Calculated properties

According to HISS, interstitial H in amorphous Ga-Zn oxide (Ga:Zn = 1:5) (mean over sites) (remark: a learned potential made the glass; not checked against measurements; a larger cell would probably lower r2SCAN's barrier at most sites) has a lowest elementary-step barrier for H leaving a metal to become a hydroxyl, charge -1 of 1.28 eV.
According to r2SCAN, a vacancy of Ca in CaF2 [Fm-3m] (charge -2) has a F Bader charge (mean of 8 atoms, 2.6 Å from defect centre) of -0.83 e and a Ca Bader charge (mean of 8 atoms, 3.8 Å from defect centre) of 1.69 e.
According to rev-vdW-DF2, the WI2 adsorbate on W(110) (remark: this method missed its lab check; a bond is so stretched that an adsorbate may be little more than its pieces; some starts fell apart, so it may be short-lived) has a ΔEf (vs. W(s), HI(g), H2(g)) of -3.44 eV.
According to transition-state theory on rev-vdW-DF2//r²SCAN+rVV10, the etch step *Ni + *OH + HCl(g) → *Ni-Cl + H2O(g) (HCl turning OH into H2O; once the site has reacted with 1 HCl) on bare NiO(100) (1.38 nm² cell) (remark: not checked against measurements; a barrierless path may exist; no Hubbard U) has a log10 of the rate in s⁻¹ at which a free site reacts over the barrier with the gas at 1 Torr, 25 °C of 3.9, a log10 of the rate in s⁻¹ at which a free site reacts over the barrier with the gas at 1 Torr, 250 °C of 3.4, a log10 of the rate in s⁻¹ at which a free site reacts over the barrier with the gas at 1 Torr, 600 °C of 3.3, a log10 of the rate constant (s⁻¹) from the adsorbed state at 25 °C of 6.5, a log10 of the rate constant (s⁻¹) from the adsorbed state at 250 °C of 9.2 and a log10 of the rate constant (s⁻¹) from the adsorbed state at 600 °C of 10.6.
According to r²SCAN with HSE06 band edges, a Fe substitutional on Al (Fe_Al) in wurtzite aluminum nitride [P6_3mc] (remark: such peaks were too low in GaN; this method missed its lab check on levels) has a PL peak position for radiative hole capture by the -1 charge state of 3.10 eV.
At the HSE06 level, Li adatom on a freestanding 2H-MoSe2 monolayer (remark: such values missed their lab check) shows a (+/0) level relative to the valence band maximum of 1.42 eV, a (+/0) level's depth below the conduction band minimum of 0.55 eV and a vacuum-aligned ε(+1/0) of -4.30 eV.
At the B2GP-PLYP-D3(BJ)//ωB97X-D3(BJ) level, the dipolar dissociation (DD) channel e⁻ + CHClBrI → I⁻ + [CHClBr]⁺ + e⁻ (gas phase) (remark: not checked against measurements) shows a reaction threshold energy from thermochemistry at 0 K of 7.09 eV.
According to optB88-vdW//rev-vdW-DF2, CoCp(CO)2 adsorbed on Al/Co-terminated CoAl(110) (remark: the same calculation in rev-vdW-DF2 missed its lab check on binding energies; the program warned about an electronic state) has a harmonic Gibbs free energy of adsorption at 10 Pa and 200 °C of -1.40 eV, a harmonic Gibbs free energy of adsorption at 10 Pa and 300 °C of -1.10 eV and a harmonic Gibbs free energy of adsorption at 10 Pa and 400 °C of -0.81 eV.
According to one-shot HSE06 on r²SCAN+rVV10 orbitals and geometries, a free-standing (111) film of 5 cation layers cut from polar orthorhombic (Pca21) HfO2 (polar axis c, 1×2 cell, with 1 × (F⁻ added on the positive face and O replaced by F on the negative face) per 90 Å² cell) (remark: not checked against measurements; the k-mesh can miss a band edge) has an IP of the P+ surface of 7.17 eV, an ionization potential (IP) of the negative polar face of 7.87 eV, a χ (P⁺ surface) of 2.08 eV, an electron affinity E_vac − EC on the side with negative bound polarization charge of 2.79 eV and a calculated band gap (counting any surface states) of 5.08 eV.
At the ωB97X-D3(BJ) level, gaseous P(vinyl) (name: vinylphosphorus) shows a P Hirshfeld charge of 0.11 e and a vinyl group Hirshfeld charge of -0.11 e.
According to r²SCAN with semicore states, an O atom (bonded to 1 In, 1 Ga and 1 Zn at 1.88 to 2.12 Å) in amorphous mixed oxide of indium, gallium and zinc in the atomic proportions 3:1:1 (quenched structure 1, no defects) (remark: such values missed their lab check; a learned potential made the glass) has a ¹⁷O C_Q of 5.75 MHz.
According to DD-PBE0 + transition-state theory with r²SCAN prefactors, amorphous indium gallium oxide (In:Ga = 2:1 in atomic ratio) with interstitial hydrogen (site-averaged) (remark: a learned potential made the glass; not checked against measurements; in r2SCAN it would probably ionise first at some sites) has a log10 of the hop rate (s⁻¹) for the lowest-barrier H jump between metal atoms, charge state -1, 100 °C of 2.5, a log10 of the hop rate (s⁻¹) for the lowest-barrier H jump between metal atoms, charge state -1, 250 °C of 5.6 and a log10 of the hop rate (s⁻¹) for the lowest-barrier H jump between metal atoms, charge state -1, 400 °C of 7.2.
At the r2SCAN level, an O atom (bonded to 2 In and 2 Zn; 3.15 Å from the defect) at an O vacancy (charge +2; the missing O was bonded to 3 In and 1 Zn; nearest metals Zn at 2.1 Å, In at 2.4 Å, In at 2.6 Å, In at 2.7 Å and Zn at 2.8 Å) in amorphous ternary oxide containing indium and zinc in a mole ratio of 1 to 1 (remark: such values missed their lab check; a learned potential made the glass) shows a ¹⁷O C_Q of -1.91 MHz and an EFG asymmetry parameter η of 0.67.
At the r²SCAN-D4/SMD//B3LYP-D4 level, the oxidation of the Si-Si bond in the silicon cluster model Si(SiH3)F2-SiH3 by aqueous H2O2/HF (+3 explicit H2O, [preassociated etchant] = 1 M, stepwise oxidation) (remark: this method missed its lab check) shows an activation free energy at 25 °C (largest rise from the reactants or any earlier minimum) of 28.2 kJ/mol and a per-bond log10 TST rate (rate in s⁻¹) for 1 M preassociated etchant at T = 25 °C of 7.9.
At the rev-vdW-DF2 level, the dissociation of Mo(HF)(NH)F2* into Mo(NH)F2* and HF* on Mo/N-terminated β-Mo2N(001) (remark: this method missed its lab check) shows a barrier height from the adsorbed reactant to the transition state of 0.40 eV.
According to detailed balance with unit sticking on r²SCAN+rVV10//rev-vdW-DF2, Al(hfac)(CH3)2 adsorbed on Cu(111) (hfac: hexafluoroacetylacetonate) (remark: the same calculation in rev-vdW-DF2 missed its lab check on binding energies) has a common logarithm of the desorption rate coefficient k_des in s⁻¹ at 200 °C of 9.2, a common logarithm of the desorption rate coefficient k_des in s⁻¹ at 300 °C of 10.6 and a common logarithm of the desorption rate coefficient k_des in s⁻¹ at 400 °C of 11.6.
According to ωB97M-V/SMD//B3LYP-D4, the cleavage of the Y–O bond by HF in water for the Y(OH)F(H2O)-OY(OH)2(H2O) cluster model of Y2O3 (explicit solvation by 3 further H2O, 1 mol dm⁻³ etchant, mechanism in which the metal first coordinates the new ligand) (remark: this method missed its lab check; another path, with a much lower barrier, may be taken instead; the metal has fewer neighbors than in many solids, so may react far more easily than its film; the metal may hold too few waters; ωB97M-V's barriers on metals are below measured ones; forms with a further bridge, which can be much lower, were left out) has an activation free energy at 25 °C (largest rise from the reactants or any earlier minimum) of 44.7 kJ/mol and a log10(k_Eyring/s⁻¹) per bond at 25 °C with 1 mol/L etchant of 5.0.
According to ωB97M-V//r²SCAN+rVV10, trimethyl(pyrrolidino)silane adsorbed on amorphous Si3N4 with 4.3 NH2 and 4.3 NH per nm² (non-dissociative adsorption, θ = 0.86 nm⁻²) (remark: not checked against measurements; one small patch, and a learned potential made the glass; the surface is metastable, as it has a lower form) has an Ead (negative values indicate attraction to the surface) of -0.92 eV.
According to ωB97M-V//ωB97X-D3(BJ), the gas-phase dissociation NiBr(NH2)⁻ → NiBr⁻ + NH2 (remark: not checked against measurements; a ground state's spin is unsure) has an energy change on dissociation at 0 K of 3.69 eV.
According to r²SCAN+rVV10, hydroxylated anatase TiO2(001) (4.7 nm⁻² terminal OH) with 6.2 nm⁻² adsorbed HF (1.28 nm² surface cell) (remark: a rebuilt layer, which a real surface needn't reach) has a mean QTAIM (Bader) atomic charge of added F bonded to 2 Ti of -0.74 e and a d_F-Ti (avg.), added F bound to 2 Ti of 1.983 Å.
At the LAK on r²SCAN geometries level, an In atom (bonded to 5 O; 2.71 Å from the defect) at an O vacancy holding one H (charge +1; as H on metal; the missing O was bonded to 2 In and 1 Zn; nearest metals Zn at 1.8 Å, In at 2.1 Å, Zn at 2.7 Å, In at 2.7 Å and Zn at 2.9 Å) in amorphous ternary oxide containing indium and zinc in a mole ratio of 1 to 3 (remark: such values missed their lab check, which had only other elements; a learned potential made the glass; includes a lasting rearrangement of the glass) shows a C_Q (e²qQ/h) of ¹¹⁵In of 211 MHz.
According to transition-state theory with Eckart tunneling on ωB97M-V//ωB97X-D3(BJ) (ωB97X-V for some structures), the gas-phase reaction MoO2Br2 + SiH(NH2)3 → MoH(O)(OSi(NH2)3)Br2 (second reactant: a molecular model of a hydride on nitride; surface modeled: silicon nitride) (remark: not checked against measurements; another of the model's groups binds in the highest saddle, which may lie too low) has a high-pressure-limit log₁₀(reaction efficiency per collision) at 100 °C of -9.8, a high-pressure-limit log₁₀(reaction efficiency per collision) at 200 °C of -9.3, a high-pressure-limit log₁₀(reaction efficiency per collision) at 300 °C of -8.9 and a high-pressure-limit log₁₀(reaction efficiency per collision) at 400 °C of -8.6.
At the ωB97M-V/SMD//B3LYP-D4 level, the oxidation of the Ge–Si bond in GeH2(SiH3)-SiH3 (a cluster model of SiGe) by aqueous H2O2 in the presence of H3O⁺ (1 mol dm⁻³ preassociated etchant, 3 further water molecules treated explicitly, oxidation in one elementary step) (remark: this method missed its lab check; probably too high, as this functional overestimates saddles with a long O-O bond; ωB97M-V's barriers for Ge and SiGe are far above those from measured etch rates) shows an activation free energy at 25 °C (largest rise from the reactants or any earlier minimum) of 143.8 kJ/mol and a per-bond log10 TST rate (rate in s⁻¹) for 1 M preassociated etchant at T = 25 °C of -12.4.
According to r²SCAN ΔSCF on r²SCAN+rVV10 geometries, a surface O atom (bonded to H and Si, and to Hf of the adsorbate; 0.1 Å above the adsorbate-free surface's top heavy atom) beside the adsorbed product of the step O-Hf(NEt2)3* + H → O-Hf(NEt2)2(NEtCHMe)* + H2 (earlier: Hf(NEt2)4 binds at O-H and loses NEt2 as HNEt2) on SiO2(101) (α-cristobalite, single SiOH: 4.9 nm⁻²) (θ = 0.61 nm⁻²) (remark: its lab check passed, but had no case like this; the product may have lower forms) has a binding energy Eb of the oxygen 1s level with respect to the vacuum level of the surface without adsorbates (calibrated to one measured line) of 538.33 eV, an O 1s binding energy shift relative to the substrate peak of 0.36 eV, an O 1s initial-state shift vs. the substrate line of 0.68 eV and an O 1s XPS shift due to final-state effects, measured from the substrate's own peak of -0.32 eV.